Calculated properties

compound	symmetry	functional	remark	enthalpy of mixing ΔH_mix from the Cmmm end members Hf₅Mo and Nb₅Mo [meV/atom]
MoNb₄Hf	Amm2	DFT (LDA)	doubtful: it includes the strain energy of another functional's geometry	34.35